monoclinic HfZrO$_{4}$ in Pc, hafnium vacancy, ordered alloy, ground-state structure in each charge state
functional: DD-r2SCAN
remark: not checked against measurements
relaxation volume ΔV$_{rel}$ of the -2 charge state, Fermi energy at the valence band edge: 5.5 Å^3
defect relaxation volume in charge state -2 at E$_{F}$ = E$_{CBM}$: 1.2 Å^3
strain derivative of the defect formation energy, dE_f/dε, for biaxial tension in the (001) plane, q = -2, E$_{F}$ at the VBM: 18 meV/%
slope of defect formation energy vs. tensile strain, uniaxial stress along [100], charge -2, Fermi level at the valence band edge: 87 meV/%

monoclinic InGaZnO$_{4}$ in P2/m, lithium substitutional on zinc paired with a hafnium substitutional on indium, ordered cation sublattice, most stable configuration taken separately for each charge state
functional: DD-r2SCAN
remark: the pair may not be bound; not checked against measurements
relaxation volume ΔV$_{rel}$ of the +2 charge state, Fermi energy at the valence band edge: 3.8 Å^3
defect relaxation volume in charge state +2 at E$_{F}$ = E$_{CBM}$: 11.2 Å^3

4H-SiC in P6$_{3}$mc, boron substitutional on carbon paired with a boron substitutional on carbon, lowest-energy structure taken separately for each charge
functional: DFT-HSE06
remark: not checked against measurements
relaxation volume ΔV$_{rel}$ of the -1 charge state, Fermi energy at the valence band edge: 9.7 Å^3
defect relaxation volume in charge state -1 at E$_{F}$ = E$_{CBM}$: 9.3 Å^3
strain derivative of the defect formation energy, dE_f/dε, for biaxial tension in the (001) plane, q = -1, E$_{F}$ at the VBM: -170 meV/%
strain sensitivity of the defect formation energy under [100] uniaxial tensile stress, signed minimum over orientations (q = -1, Fermi level at VBM): -107 meV/%
maximum strain derivative of the defect formation energy over orientations, uniaxial tension along [100], charge state -1, Fermi level at the VBM: 12 meV/%

monoclinic Ga$_{2}$O$_{3}$, magnesium substitutional on gallium paired with a fluorine substitutional on oxygen, lowest-energy structure taken separately for each charge
functional: DFT-HSE06
remark: not checked against measurements
defect relaxation volume for q = 0: 3.6 Å^3
dE_f/dε for biaxial strain in the (001) plane, tension positive, q = 0: -61 meV/%
strain derivative of the defect formation energy under uniaxial tension along [100], charge state 0: -11 meV/%

hcp Co in P6$_{3}$/mmc, substitutional molybdenum impurity
functional: RPBE
remark: this method missed its lab check
relaxation volume: 3.6 Å^3
biaxial strain coefficient of the formation energy, (001) plane, tensile strain positive: -79 meV/%
dE_f/dε (uniaxial stress ∥ [100], tensile ε > 0): -22 meV/%

C54 TiSi$_{2}$, sulfur substitutional on silicon
functional: DFT-r2SCAN
remark: not checked against measurements
relaxation volume: -0.7 Å^3
biaxial strain coefficient of the formation energy, (001) plane, tensile strain positive: 2 meV/%
dE_f/dε (uniaxial stress ∥ [100], tensile ε > 0): 2 meV/%

hcp Ru, substitutional yttrium impurity
functional: DFT-PBEsol
remark: this method missed its lab check
relaxation volume: 9.1 Å^3
biaxial strain coefficient of the formation energy, (001) plane, tensile strain positive: -224 meV/%
dE_f/dε (uniaxial stress ∥ [100], tensile ε > 0): -82 meV/%

cubic Y$_{2}$O$_{3}$ in Ia-3, zirconium substitutional on yttrium, lowest-energy structure taken separately for each charge
functional: DD-r2SCAN
remark: not checked against measurements
defect relaxation volume for q = 0: -4.7 Å^3

cubic Al$_{2}$Sc in Fd-3m, aluminum vacancy
functional: DFT-r2SCAN
Ω$_{rel}$ (supercell size: 96 sites): -4.5 Å^3

zincblende SiGe, palladium substitutional on silicon, ordered alloy, ground-state structure in each charge state
functional: DFT-HSE06
remark: not checked against measurements
relaxation volume ΔV$_{rel}$ of the +1 charge state, Fermi energy at the valence band edge: 1.4 Å^3
defect relaxation volume in charge state +1 at E$_{F}$ = E$_{CBM}$: -1.4 Å^3
min. slope of formation energy vs. (001) biaxial tensile strain across orientational variants of the defect, q = +1, E$_{F}$ = VBM: -50 meV/%
upper bound over defect orientations of the formation energy change per unit tensile biaxial strain in the (001) plane, charge +1, Fermi level at VBM: 10 meV/%
strain sensitivity of the defect formation energy under [110] uniaxial tensile stress, signed minimum over orientations (q = +1, Fermi level at VBM): -71 meV/%
maximum strain derivative of the defect formation energy over orientations, uniaxial tension along [110], charge state +1, Fermi level at the VBM: 24 meV/%

monoclinic ZrO$_{2}$, carbon substitutional on oxygen paired with a carbon substitutional on oxygen, lowest-energy structure taken separately for each charge
functional: DFT-r2SCAN
remark: not checked against measurements
relaxation volume ΔV$_{rel}$ of the +1 charge state, Fermi energy at the valence band edge: 2.3 Å^3
defect relaxation volume in charge state +1 at E$_{F}$ = E$_{CBM}$: 2.4 Å^3

C in Fd-3m, As on C's site next to Mg on C's site, in its lowest form at each charge
functional: DFT-r2SCAN
defect relaxation volume for q = 0: 19.0 Å^3
dE_f/dε for biaxial strain in the (001) plane, tension positive, q = 0: -953 meV/%
rate of change of the formation energy with uniaxial-stress tensile strain along [110], q = 0, lowest value over orientations: -616 meV/%
strain derivative of the defect formation energy for uniaxial stress along [110] (tensile strain positive), charge state 0, maximum over defect orientations: -324 meV/%

m-HfO$_{2}$, interstitial copper paired with a silicon substitutional on hafnium, lowest-energy structure taken separately for each charge
functional: DD-r2SCAN
remark: not checked against measurements
relaxation volume ΔV$_{rel}$ of the +2 charge state, Fermi energy at the valence band edge: -1.1 Å^3
defect relaxation volume in charge state +2 at E$_{F}$ = E$_{CBM}$: 1.4 Å^3

rocksalt TiC, manganese substitutional on titanium
functional: RPBE
remark: not checked against measurements
relaxation volume: -3.0 Å^3
solute local moment: 2.3 Bohr magnetons
defect-induced change in total magnetic moment: 2.5 Bohr magnetons
biaxial strain coefficient of the formation energy, (001) plane, tensile strain positive: 67 meV/%
dE_f/dε (uniaxial stress ∥ [100], tensile ε > 0): 27 meV/%

quartz (SiO$_{2}$) in P3$_{2}$21, interstitial sodium, lowest-energy structure taken separately for each charge
functional: DFT-r2SCAN
remark: not checked against measurements
relaxation volume ΔV$_{rel}$ of the +1 charge state, Fermi energy at the valence band edge: 14.8 Å^3
defect relaxation volume in charge state +1 at E$_{F}$ = E$_{CBM}$: 29.7 Å^3
strain derivative of the defect formation energy, dE_f/dε, for biaxial tension in the (001) plane, q = +1, E$_{F}$ at the VBM: -85 meV/%
strain sensitivity of the defect formation energy under [100] uniaxial tensile stress, signed minimum over orientations (q = +1, Fermi level at VBM): -58 meV/%
maximum strain derivative of the defect formation energy over orientations, uniaxial tension along [100], charge state +1, Fermi level at the VBM: 9 meV/%

zinc-blende AlAs in F-43m, As on Al's site, in its lowest form at each charge
functional: DFT-HSE06
remark: not checked against measurements
relaxation volume ΔV$_{rel}$ of the +1 charge state, Fermi energy at the valence band edge: 5.4 Å^3
defect relaxation volume in charge state +1 at E$_{F}$ = E$_{CBM}$: 1.9 Å^3
strain derivative of the defect formation energy, dE_f/dε, for biaxial tension in the (001) plane, q = +1, E$_{F}$ at the VBM: -27 meV/%
slope of defect formation energy vs. tensile strain, uniaxial stress along [110], charge +1, Fermi level at the valence band edge: -13 meV/%

Au in Fm-3m, Ir on Au's site
functional: DFT-r2SCAN
Ω$_{rel}$ (supercell size: 216 sites): -4.0 Å^3
d$_{min}$(defect–Au): 2.88 Å
Bader net charge of the iridium atom forming the defect: 0.00 e

alpha-Al2O3 in R-3c, interstitial Cu, in its lowest form at each charge
functional: DFT-HSE06
remark: not checked against measurements
relaxation volume ΔV$_{rel}$ of the +3 charge state, Fermi energy at the valence band edge: 14.3 Å^3
defect relaxation volume in charge state +3 at E$_{F}$ = E$_{CBM}$: 38.9 Å^3

hexagonal Al$_{5}$W in P6$_{3}$22, aluminum interstitial, Al-Al split interstitial on the Al site, lowest-energy configuration found
functional: DFT-r2SCAN
Ω$_{rel}$ (supercell size: 216 sites): 21.9 Å^3

orthorhombic IrSi in Pnma, silicon-on-iridium antisite
functional: DFT-r2SCAN
remark: the perfect crystal would probably distort at 0 K; the crystal distorts easily, so it may depend on the cell
Ω$_{rel}$ (supercell size: 96 sites): 3.5 Å^3
Bader charge on the Si antisite: 0.63 e

cubic NiSi$_{2}$ in Fm-3m, chromium substitutional on nickel
functional: DFT-PBEsol
remark: not checked against measurements
relaxation volume: -2.7 Å^3
biaxial strain coefficient of the formation energy, (001) plane, tensile strain positive: 15 meV/%
dE_f/dε (uniaxial stress ∥ [100], tensile ε > 0): 4 meV/%

bixbyite In$_{2}$O$_{3}$ in Ia-3, cobalt substitutional on indium, lowest-energy structure taken separately for each charge
functional: DD-r2SCAN
remark: not checked against measurements
relaxation volume ΔV$_{rel}$ of the -1 charge state, Fermi energy at the valence band edge: -3.2 Å^3
defect relaxation volume in charge state -1 at E$_{F}$ = E$_{CBM}$: -8.9 Å^3

trigonal Ni$_{2}$Al$_{3}$ in P-3m1, interstitial titanium
functional: DFT-r2SCAN
Ω$_{rel}$ (supercell size: 180 sites): 9.7 Å^3
d$_{min}$(defect–Al): 2.60 Å
Bader net charge of the titanium atom forming the defect: 1.07 e

orthorhombic Si$_{2}$N$_{2}$O in Cmc2$_{1}$, copper substitutional on silicon, lowest-energy structure taken separately for each charge
functional: DD-r2SCAN
remark: not checked against measurements
relaxation volume ΔV$_{rel}$ of the -2 charge state, Fermi energy at the valence band edge: 13.8 Å^3
defect relaxation volume in charge state -2 at E$_{F}$ = E$_{CBM}$: -6.4 Å^3